Calculated properties

compound	symmetry	system	method	remark	result
α-cristobalite SiO2(101) with 4.9 single silanols per nm²	-	band of the O-H stretch of OH bonded to Hf and Zr (one mode per cell) at the reacting site after the step Hf-O-H* + ZrCl4 → Hf-O-ZrCl3* + HCl (earlier: HfCl4 binds at O-H and loses Cl as HCl, then H2O replaces the grafted group's Cl with OH, releasing HCl (three times)), 1.6 nm² cell	r2SCAN+rVV10	not checked against measurements; the product may have lower forms	absolute IR intensity A per cell (E-field perpendicular to the surface) 2.4 km/mol
InGaZnO4 with an amorphous structure	-	In atom (bonded to 6 O; 3.94 Å from the defect) at an O vacancy holding one H (charge -1; as H on metal; the missing O was bonded to 1 Ga and 3 Zn; nearest metals Zn at 1.8 Å, Zn at 1.9 Å, Zn at 2.0 Å, Ga at 3.0 Å and In at 3.3 Å)	r²SCAN	not checked against measurements; a learned potential made the glass; it may ionize in a larger cell; metals trap two of the electrons, and in HSE06 such forms are almost never as stable as charge +1; without the cell's charged background, about 0.2 eV higher per unit of positive charge; with the core hole its sign may differ	initial-state In 1s binding energy relative to the average for indium in the defect-free film -0.39 eV; initial-state In 1s core-level binding energy shift relative to the same atom in the defect-free structure -0.33 eV
hcp Ru asymmetric 70° GB (10 -6 -4 1)/(8 -6 -2 -9) with interstitial O	-	site ranked 100 of 137 from the most stable by a learned potential, 0.99 solute atoms per nm²	PBEsol + Landauer transport	the same calculation in r2SCAN missed its lab check on pure metals' clean boundaries	added area-specific resistance vs. the undoped boundary 0.067 fΩ m²; Sharvin-corrected specific resistance 0.829 fΩ m²; mean electron reflection probability for incidence from the (10 -6 -4 1) grain 53.8 %; mean electron reflection probability for incidence from the (8 -6 -2 -9) grain 59.4 %; specific Landauer conductance (per unit area) 0.6821 ×10¹⁵ S/m²
diamond cubic Si	Fd-3m, No. 227	substitutional Sc impurity, charge 0, spin 1/2, about Cs symmetry, nucleus: Sc with 4 Si at 2.61 to 2.67 Å, part of the defect, 2.67 Å from the atom with the most spin	r2SCAN on HSE06 geometries	sensitive to the k-mesh	integrated spin magnetization in the atom's Voronoi volume 0.188 electrons
monoclinic HfO2	-	Mg-on-Hf substitution, net spin 2 μB at charge +2 and 1 μB at charge +1	HISS + one-dimensional multiphonon theory with HSE06 coupling	the same atoms are lower as another defect; the host also self-traps holes; such values missed their lab check badly, and real capture can be far faster	direct non-radiative multiphonon capture cross-section for holes at 300 K, defect initially in charge state +1 7.4e-18 cm²